[r²SCAN+rVV10 shifted to the HSE06 gap] C₁₀H₉ClN₄S (P1̄, triclinic): refractive index at 589 nm (at 52° from a) = 1.58, refractive index at 589 nm (at 28° from b) = 1.97, refractive index at 589 nm (at 37° from c) = 2.28
[r²SCAN+rVV10] C₁₄H₁₈O₃ (P1, triclinic): electron effective mass = 7.20 electron masses